Computed values

* gas-phase reaction ZnCl(OEt) → ZnCl(OH) + C2H4: transition-state theory on ωB97M(2)//PBE0-D3(BJ) (remark: not checked against measurements) log10 of the high-pressure rate constant in s⁻¹ (200 °C) -14.8, log10 of the high-pressure rate constant in s⁻¹ (300 °C) -9.9, log10 of the high-pressure rate constant in s⁻¹ (400 °C) -6.4
* beta-Si3N4 (P63/m, no. 176), Au_Si center, charge 0, spin 1/2, about C1 symmetry, nucleus: N with 2 Si at 1.68 to 1.70 Å and 1 Au at 1.95 Å, 3.27 Å from the atom with the most spin: DD-PBE0 on HSE06 geometries (remark: the ground state is unsure) isotropic ¹⁴N hyperfine coupling a 5.03 MHz, axial ¹⁴N hyperfine coupling b (A∥ = a + 2b) 5.09 MHz, quadrupole coupling eQVzz/h of ¹⁴N 3.09 MHz, net spin on the atom (in its Voronoi cell) 0.067 electrons
* OH on S's site in free-standing monolayer 1T-PtS2: r2SCAN+rVV10 (remark: not checked against measurements) formation energy when neutral (from O2 gas, H2 gas and α-S) -0.54 eV
* gaseous PtI4: PBE0-D3(BJ) (remark: a species has a lower, rearranged form) dipole moment 0.07 D, HOMO energy -7.20 eV, calculated HOMO-LUMO gap 1.61 eV, zero-point energy 5.9 kJ/mol, standard entropy at 298 K 448 J/(mol K), harmonic wavenumber of the strongest infrared band 227 cm-1
* gas-phase oxidative addition RhCp + HCl → RhHCpCl: PW6B95-D3(BJ) on a saddle from the learned potential OrbMol-v2 (remark: not checked against measurements; DFT didn't confirm this saddle) transition-state electronic energy relative to the separated reactants (triplet path, step 2 of 2) -63.2 kJ/mol
* SiHI3 adsorbed on Si-terminated ZrSi2(021) (axes c < a < b): detailed balance with unit sticking on rev-vdW-DF2 (remark: this method missed its lab check on binding energies; some starts fell apart, so it may be short-lived) log10 of the desorption rate constant in s⁻¹ (200 °C) 9.0, log10 of the desorption rate constant in s⁻¹ (300 °C) 10.3, log10 of the desorption rate constant in s⁻¹ (400 °C) 11.2
* diamond-cubic Ge (Fd-3m), Se migration by the vacancy mechanism, path: the lowest for long-range travel, on Ge's site, paired with a vacancy of Ge, charge -2: hybrid DFT (HSE06) (remark: the same calculation in r2SCAN missed its lab check) lowest principal value of the saddle's elastic dipole less the ground state's orientation average (positive if it expands the crystal) -5.0 eV, middle principal value of the saddle's elastic dipole less the ground state's orientation average (positive if it expands the crystal) -0.7 eV, highest principal value of the saddle's elastic dipole less the ground state's orientation average (positive if it expands the crystal) 1.6 eV
* α-In2Se3 vdW bilayer stacked AcBbA BcCaB with fourfold coordination in the two inner cation planes, with +4% biaxial strain applied, stacking notation starts at the bottom, capitals mark anions: r2SCAN+rVV10 (remark: not checked against measurements) interlayer spacing between the facing atomic planes 3.035 Å, electrostatic potential step (vacuum above minus below) 28.4 mV, interlayer shear mode of rigid layers 13.6 cm-1, interlayer breathing mode of rigid layers 21.6 cm-1, mean electrostatic potential at the upper layer's atoms minus the lower's 27.1 mV, electron transfer from the lower layer to the upper -0.10 ×10¹² cm⁻²
* the reaction MoO(OH)Cl2* → MoOCl2* + OH* on Si-terminated tetragonal MoSi2(112): r2SCAN+rVV10//rev-vdW-DF2 (remark: the same calculation in rev-vdW-DF2 missed its lab check) activation barrier from the adsorbed reactant 0.10 eV
* isolated neutral H–Pt diatomic system, lowest state found, referenced to the free atoms: scalar-relativistic LDA (remark: not checked against measurements; lacks spin-orbit coupling, which matters here) interaction energy (1 Å apart) 3.460 eV, interaction energy (1.1 Å apart) -0.237 eV, interaction energy (1.2 Å apart) -2.384 eV, interaction energy (1.3 Å apart) -3.558 eV
* AlHCl2 adsorbed on Al/Ir-terminated IrAl(110): r2SCAN+rVV10//rev-vdW-DF2 (remark: the same calculation in rev-vdW-DF2 missed its lab check; a bond is so stretched that an adsorbate may be little more than its pieces) adsorption energy (negative if bound) -3.44 eV, formation energy (against Al(s), HCl(g) and H2(g)) -5.12 eV
* gaseous CaS, name: calcium monosulfide: ωB97X-D3(BJ) Ca-S distance 2.284 Å
* H-terminated Si(100)-(2×1) with one H per dimer atom, reaction Si-H* + SiCl4 → Si-SiCl3* + HCl (ligand exchange on a hydrogen-ended surface), lateral cell area of 1.18 nm²: r2SCAN+rVV10 length of the new Si-Si bond in the product 2.32 Å
* ZrO2, tetragonal, S.G. P42/nmc, 6.25% of cation sites occupied by Ge, epitaxially strained to the (111) plane of the polar phase at -1% biaxial strain, in its own lowest-energy orientation, single Zr30Ge2O64 SQS: HSE06 on r2SCAN+rVV10 geometries (remark: not checked against measurements) highest filled level relative to the polar Pca21 film's (aligned at the anions) -0.10 eV, lowest empty level relative to the polar Pca21 film's (aligned at the anions) 0.29 eV
* TiReSi (P-62m, no. 189), structure optimized with r2SCAN: r2SCAN + Boltzmann transport with a constant mean free path (remark: not checked against measurements) transverse orbital magnetoresistance Δρ/ρ (averaged over three axes, with field times mean free path at 100 T nm) 0.92 %, transverse orbital magnetoresistance Δρ/ρ (averaged over three axes, with field times mean free path at 1000 T nm) 35 %, longitudinal orbital magnetoresistance Δρ/ρ (averaged over three axes, with field times mean free path at 100 T nm) 0.58 %, longitudinal orbital magnetoresistance Δρ/ρ (averaged over three axes, with field times mean free path at 1000 T nm) 14 %
* OH-terminated amorphous Al2O3 (7.2 OH nm⁻²), reaction O-H* + WOCl4 → O-WOCl3* + HCl, slab cell with a surface area of 1.11 nm²: ωB97M-V//r2SCAN+rVV10 (remark: r2SCAN+rVV10 missed its lab check on barriers; a higher saddle may lie on the way; includes a surface proton's move; one patch of a glass that a learned potential made; other bonds change too; the slab has a lower form) activation barrier (from the adsorbed state) 0.53 eV
* single Zr atom on unsupported graphene with one V_C point defect, adatom at its binding site: r2SCAN+rVV10 (remark: this method missed its lab check) distance from the sheet's mid-plane 1.56 Å
* the gas-phase dissociative electron attachment e⁻ + MoCp(OH) → MoCp + OH⁻: CCSD(T)//ωB97X-D3(BJ) (remark: not checked against measurements; some of this molecule's thresholds have a large triples correction) thermochemical threshold energy at 0 K 3.70 eV
* O2_i molecule in a-In-Ga-Zn-O at an In:Ga:Zn atomic ratio of 3:1:2, site next to a void, relaxing at q = 0 to triplet O2 with no O–metal bonds, Fermi level at the CBM, referenced to gas-phase O2: DFT (r2SCAN) (remark: a learned potential made the glass; not checked against measurements, and a related check on crystals missed; without dispersion; one site in one model; includes a lasting rearrangement of the glass) formation energy (charge -1) 0.20 eV
* NH4⁺-assisted Si–O cleavage by aqueous HF2⁻ in the Si(OH)2F-OSiH3 model of SiO2, extra explicit H2O: 3, etchant: 1 mol/L, preassociated, mechanism: associative: r2SCAN-D4/SMD//B3LYP-D4 (remark: this method missed its lab check) Gibbs energy barrier at 25 °C (largest rise from the reactants or any minimum reached first) 36.0 kJ/mol, log10 of the Eyring rate per bond in s⁻¹ (25 °C, 1 mol/L of preassociated etchant) 6.5
* fluorinated monoclinic HfO2(-111), with 18.3 F per nm², one impact of a neutral 35 eV Ar atom, incident along the normal, aimed at a point 0.1 Å from the middle of the widest gap between the top atoms, on a line that passes 1.73 Å from F 1.0 Å above the top and 1.85 Å from F 0.3 Å above the top, slab at 0 K: DFT (r2SCAN) (remark: not checked against measurements; one trajectory, not a mean; too near zero to tell its sign) lasting energy change (of the relaxed slab and whatever left it, at rest, over the untouched slab and the free projectile) 0.04 eV
* methyl-functionalized amorphous SiO2 (model of SiOCH) with 2.8 Si-CH3/nm² and 1.4 OH/nm², reaction [C2H3O2]* + MoO2Cl2 → Cl* + [C2H3O2]MoO2Cl at a full inhibitor layer of acetic acid (bound by AcOH + OH* → C2H3O2* + H2O; 0.7 per nm²), 10 Pa gas pressure, 1.45 nm² cell: transition-state theory on ωB97M-V//r2SCAN+rVV10 (remark: not checked against measurements; an unconfirmed saddle; one patch of a glass that a learned potential made; the slab may have a lower form; with estimated vibrations) log10 of the rate constant of the reaction from the adsorbed state in s⁻¹ (400 °C) 2.5
* α-AlF3 (R-3c, no. 167), Mg_i center, at the chemical-potential limit giving the lowest formation energy, Δμ(Mg) = -1.19 eV (elemental reference): r2SCAN with HSE06 band edges (remark: a lower state may be missing; not checked against measurements) formation energy with Fermi level at valence band top (charge +1) -2.27 eV
* zinc-blende-type GaN alloyed with Zn and Ti at cation fractions of 16.7% and 16.7%, respectively, stress-free, Ga32Zn8Ti8N48 SQS supercell, one configuration: DFT (PBEsol) (remark: the same calculation in HSE06 missed its lab check) calculated band gap (counting any defect levels) 1.76 eV